Calculated properties

Q: What does r2SCAN+rVV10 give for the band of the symmetric C-H stretch of CH3 bonded to N (mixed with the symmetric C-H stretch of CH2 bonded to N and Ru; one mode per cell) at the reacting site after the step NMe2* → MeN=CH2* + H* (earlier: NMe2 is adsorbed alone) on bare Ru(0001) surface (1.0 nm² surface cell) (remark: not checked against measurements; the product may have lower forms)?
A: The infrared intensity (per cell, field normal to the surface) is 0.1 km/mol.

Task: estimate the spin-polarized r2SCAN+rVV10 on geometries relaxed without spin result for a shorted capacitor of monoclinic (P21/c) HfO2 (001) between RuAl(110) electrodes (8 cation planes thick, clamped to the polar phase's lattice, twofold axis a along the polar phase's long axis, CsCl-type RuAl strained to fit the film, abrupt single-domain model) (remark: not checked against measurements).
Answer: energy relative to the same capacitor with a polar film -37 meV per formula unit

Task: estimate the r2SCAN result for a Ga atom (neighbours O at 1.84, 1.85, 2.06 and 2.09 Å; H at 1.60 Å; nearest metal Zn at 2.98 Å; 1.6 Å from the defect) at an O vacancy holding one H (charge -1; as H on metal; the missing O was bonded to 3 In and 1 Ga; nearest metals Ga at 2.0 Å, In at 2.3 Å, In at 2.3 Å, In at 2.4 Å and Ga at 2.8 Å) in In-Ga-Zn oxide (amorphous, 2:3:1 metal atomic ratio) (remark: not checked against measurements; a learned potential made the glass; it may ionize in a larger cell; metals trap two of the electrons, and in HSE06 such forms are almost never as stable as charge +1; includes a lasting rearrangement of the glass; without the cell's charged background, about 0.2 eV higher per unit of positive charge; with the core hole its sign may differ).
Answer: initial-state Ga 1s binding-energy shift (relative to its element's mean in the defect-free film) -0.27 eV and initial-state Ga 1s binding-energy shift (relative to the same atom without the defect) -0.19 eV

Q: What does binary-encounter-Bethe (BEB) theory on G0W0 levels//ωB97X-D3(BJ) give for gaseous tBuOH (name: tert-butanol) (remark: not checked against measurements)?
A: The total electron-impact ionization cross section at 100 eV is 13.2 Å², the total electron-impact ionization cross section at 200 eV is 10.6 Å², the total electron-impact ionization cross section at 500 eV is 6.29 Å² and the total electron-impact ionization cross section at 1000 eV is 3.83 Å².

Task: estimate the TASK on r2SCAN+rVV10 geometries result for a short-circuited Mo(110)/wurtzite Al<sub>0.67</sub>Sc<sub>0.33</sub>N(0001)/Mo(110) capacitor (8 cation planes thick, ordered alloy with zigzag chains of the rarer cation, bcc Mo strained to fit the film, abrupt single-domain model, with Al in place of all the outermost cations at its top interface, polarized toward the top interface) (remark: not checked against measurements).
Answer: out-of-plane electric field in the film (negative if it opposes the polarization) 2.6 MV/cm

Task: estimate the r2SCAN result for Ar in an interstitial position in ordered Hf<sub>0.5</sub>Zr<sub>0.5</sub>O<sub>2</sub> in P2<sub>1</sub>, no. 4 (chemically ordered alloy) (remark: this charge state isn't settled).
Answer: Bader charge of the Ar atom (defect charge +4) -0.02 e, Bader charge of the Ar atom (defect charge -1) -0.04 e, Bader charge of the Ar atom (defect charge -2) -0.04 e and Bader charge of the Ar atom (defect charge -4) -0.06 e

Task: estimate the harmonic transition-state theory on rev-vdW-DF2 result for the reaction Ir(Cp)* + O* → Ir(cyclo[CCHCHCHCH])* + OH* on Ir(211) (remark: this method missed its lab check on barriers; an adsorbate's ring lies on the surface, and has nearly left its metal).
Answer: log10 of the backward rate constant in s⁻¹ (300 °C, per site at unit coverages) 4.4

Task: estimate the RPBE//rev-vdW-DF2 result for the conversion of adsorbed Rh(CH<sub>2</sub>CHCH<sub>2</sub>)<sub>2</sub> and adsorbed oxygen into adsorbed Rh(CH<sub>2</sub>CHCH<sub>2</sub>)(CH<sub>2</sub>CHCH) and adsorbed OH on Rh(100).
Answer: activation barrier from the separately adsorbed reactants 0.82 eV

Q: What does r2SCAN give for a Ga atom (neighbours O at 1.83, 1.85 and 1.90 Å; H at 1.65 Å; nearest metal Ga at 3.09 Å; 1.65 Å from the defect) at an O vacancy holding one H (charge +1; as H on metal; the missing O was bonded to 1 Ga and 2 Zn; nearest metals Ga at 1.8 Å, Zn at 1.9 Å, Zn at 2.4 Å, Zn at 3.3 Å and Zn at 3.6 Å) in amorphous Ga-Zn oxide (Ga:Zn = 1:5) (remark: not checked against measurements; a learned potential made the glass; without the cell's charged background, about 0.2 eV higher per unit of positive charge; with the core hole its sign may differ)?
A: The initial-state Ga 1s binding-energy shift (relative to its element's mean in the defect-free film) is 0.63 eV and the initial-state Ga 1s binding-energy shift (relative to the same atom without the defect) is 0.79 eV.

Q: What does r2SCAN+rVV10 give for GaN(10-10) with F singly capping each top Ga and H singly capping each top N, after replacing 2.0 N per nm² with 3 F each (0.99 nm² supercell) (remark: a rebuilt layer, which a real surface needn't reach; from a provisional projection)?
A: The mean ICOHP of the intact back bonds to N before the modification (surface Ga bonded to 1 F of the added atoms) is -5.66 eV and the mean ICOHP of the intact back bonds to N after the modification (surface Ga bonded to 1 F of the added atoms) is -6.08 eV.

Task: estimate the r2SCAN result for Ni_W at the (112)[1-10] symmetric tilt grain boundary in C11b WSi<sub>2</sub> (one solute per 0.82 nm² of boundary area) (remark: not checked against measurements).
Answer: segregation energy from a substitutional site in bulk WSi2 (negative if bound) (most stable site) -0.63 eV

Q: What does r2SCAN-D4/SMD//B3LYP-D4 give for the silicon nitride wet-etch step in which H2O cleaves the Si-N bond of the model cluster SiF<sub>3</sub>-N(SiH<sub>3</sub>)<sub>2</sub> in aqueous solution (in neat water with 2 additional explicit waters, associative route) (remark: this method missed its lab check)?
A: The Gibbs energy of the third intermediate relative to the separated reactants (adduct, 25 °C) is 4.8 kJ/mol, the Gibbs energy of the fourth transition state relative to the separated reactants (2 H transfers, 25 °C) is 23.7 kJ/mol, the Gibbs energy of the fourth intermediate relative to the separated reactants (adduct, 25 °C) is 2.5 kJ/mol, the Gibbs energy of the fifth transition state relative to the separated reactants (Si-N breaks, 25 °C) is 4.6 kJ/mol and the Gibbs energy of the product complex relative to the separated reactants (25 °C) is -25.3 kJ/mol.

Q: What does HSE06 give for a substitutional Ga impurity at the Si site complexed with a vacant C site in 4H-carborundum (4H polytype, charge 0, spin 1/2, on the hexagonal site of Si and the quasi-cubic site of C, about Cs symmetry, nucleus: Ga with 3 C at 1.98 to 2.00 Å, part of the defect, 3.11 Å from the atom with the most spin)?
A: The quadrupole coupling eQVzz/h of ⁶⁹Ga is 77.7 MHz, the field-gradient asymmetry η is 0.02, the net spin on the atom (in its Voronoi cell) is 0.015 electrons, the net s spin on the atom (in its PAW sphere) is -0.003 electrons, the net p spin on the atom (in its PAW sphere) is -0.008 electrons and the net d spin on the atom (in its PAW sphere) is 0.008 electrons.

Q: What does r2SCAN give for cubic BN (F-43m) with Mg on 1.56% of the B sites (1.3×10²¹ cm⁻³) (periodic array of neutral dopants, at the undoped r2SCAN lattice, no spin-orbit coupling) (remark: not checked against measurements; its carriers are neither clearly free nor bound)?
A: The magnetic moment per dopant is 0.98 μB, the magnetic moment on Mg is 0.03 μB and the magnetic moment on Mg's neighbors is 0.36 μB.

Q: What does HSE06 give for Cl substituting for O in a TiN(001)/monoclinic HfO<sub>2</sub>(010)/TiN(001) stack carrying 3.7 extra O atoms per nm² (in m-HfO<sub>2</sub>, 10.2 Å from the outermost atomic plane of the electrode at interface 1, coordinated by 3 Hf, 9.4×10¹³ cm⁻²) (remark: one site in one model; the charge is unsure)?
A: The charge state at the electrode's Fermi level is 1 e.

Task: estimate the r2SCAN result for interstitial H near the interface of pseudomorphic Al0.25Ga0.75As on GaAs(001) (5.7 Å into the GaAs from interface 1, bonded to 1 As + 1 Ga at charge +1, bonded to 1 Ga at charge -1) (remark: one site in one model; shallow levels aren't counted; its depth differs with its charge).
Answer: stable charge with the Fermi level at the VBM of GaAs 1 e and stable charge with the Fermi level at the CBM of GaAs -1 e

Q: What does HSE06 on r2SCAN geometries give for an In atom (bonded to 5 O at 2.06 to 2.34 Å) in a-In-Zn-O (cation ratio In:Zn = 2:1) (melt-quench model no. 3, without defects) (remark: such values missed their lab check, which had only other elements; a learned potential made the glass)?
A: The quadrupole coupling C_Q of ¹¹⁵In is -253 MHz.

Q: What does rev-vdW-DF2 give for the reaction SiH3Cl* → SiH3* + Cl* on Ni-terminated δ-Ni2Si(100) (axes b < a < c) precovered with 2.9 PF3 per nm² (1.05 nm² cell) (remark: not checked against measurements; an adsorbed state may be short-lived; it may split as it lands; the layer rearranges into a higher form than its reference, and a lower one may exist)?
A: The reaction energy (each species adsorbed separately) is -0.42 eV.

Q: What does r2SCAN molecular dynamics give for one impact of a neutral 15 eV Ar atom on bare TiN(100) surface (0° incidence (along the surface normal), flight line 1.08 Å from N at the top and 1.12 Å from Ti 0.2 Å beneath the top, slab temperature 0 K, depth = distance below the highest host atom, negative if above) (remark: one trajectory, not a mean)?
A: The depth of the projectile (at 1.3 fs) is -3.94 Å, the depth of the projectile (at 8.9 fs) is -3.29 Å, the depth of the projectile (at 16.6 fs) is -2.64 Å, the depth of the projectile (at 24.4 fs) is -1.99 Å, the depth of the projectile (at 33.3 fs) is -1.36 Å and the depth of the projectile (at 38 fs) is -1.14 Å.

Q: What does harmonic transition-state theory on optB88-vdW//rev-vdW-DF2 give for MoO<sub>2</sub>I<sub>2</sub>* → MoO<sub>2</sub>I* + I* on Mo(321) precovered with 10.8 H/nm² (supercell area of 1.11 nm²) (remark: the same calculation in rev-vdW-DF2 missed its lab check on clean surfaces' barriers; the layer rearranges into a higher form than its reference, and a lower one may exist; may be too fast, as any rise to the separated fragments isn't counted)?
A: The log10 of the reaction probability per collision from the gas (300 °C, if the layer doesn't block it) is 0.0.

Task: estimate the r2SCAN+rVV10 result for the reaction As-Se + HF → As-F + H-Se of one molecule with one As-Se bond in a-As<sub>2</sub>Se<sub>3</sub> (in the reactant complex for cleavage of one typical As–Se bond (length 2.4 Å, As–Se–As angle 106°, As center bound to 3 Se, departing Se to 2 As)) (remark: a learned potential made the glass).
Answer: distance from the attacked As to the leaving Se 2.44 Å, distance from the attacked As to the molecule's F 3.13 Å, distance from the molecule's F to the transferred H 0.96 Å and distance from the leaving Se to the transferred H 2.19 Å

Task: estimate the r2SCAN molecular dynamics result for the recoil ejection of GeCl2 from the surface of initially bare Ge(100), with buckled dimers (p(2×2)), then modified (added Cl: 12.5 per nm²) (kick along the outward normal to the group GeCl2 as a whole, which has 2 Ge-Ge bonds to the surface and whose Ge lies 1.46 Å below the highest atom, 1.28 nm² cell at 0 K, one trajectory after a recoil of 3.313 eV).
Answer: kinetic energy of the GeCl2 along the normal (at 386.46 fs) 0.19 eV, kinetic energy of the GeCl2 along the normal (at 493.64 fs) 0.15 eV and kinetic energy of the GeCl2 along the normal (at 605.27 fs) 0.14 eV

Task: estimate the rev-vdW-DF2 with HSE06 band edges result for K on Ga's site in luzonite Ga3AlAs4 in P-43m (an ordered alloy, with the pure elements as reservoirs) (remark: not converged with the cell's size; not checked against measurements).
Answer: formation energy with Fermi level in mid gap 2.88 eV and most stable charge with Fermi level in mid gap -2 e

Q: What does r2SCAN+rVV10 give for the band of the bend of OH bonded to two Zn (mixed with the Mo-O stretch of O bonded to Ga and Mo; one mode per cell) at the reacting site before the step O-H* + O-MoO2Cl* → (O)2MoO2* + HCl (earlier: MoO2Cl2 binds at O-H and loses Cl as HCl) on a-InGaZnO<sub>4</sub> surface at a coverage of 6.9 OH/nm² (1.2 nm² surface cell) (remark: not checked against measurements; one small patch, and a learned potential made the glass)?
A: The infrared intensity (per cell, field normal to the surface) is 0.0 km/mol.